DFT results

According to PBE, the (100) surface plane of Pb4S2SeTe [C2/m] (7.0 Å film) has a computed smallest direct gap of 0.543 eV.